Q: What does transition-state theory on optB88-vdW//r2SCAN+rVV10 (no better than guessing on published processes) give for the initial uptake of bis(1-dimethylamino-2-propoxo)copper with no inhibitor on bare TiN(100) versus amorphous SiO2 with 4.1 OH per nm² (precursor at 10 Pa) (remark: r2SCAN+rVV10 missed its lab check on sticking probabilities; first steps on ideal surfaces, not a film's selectivity; one patch of a glass that a learned potential made; the slab has a lower form; this approach missed its lab check on selectivity; uptake on TiN(100) may be too high)?
A: The lg of the uptake rate on TiN(100) relative to that on SiO2, at 150 °C is 0.0, the lg of the uptake rate on TiN(100) relative to that on SiO2, at 250 °C is 0.0 and the lg of the uptake rate on TiN(100) relative to that on SiO2, at 350 °C is 0.0.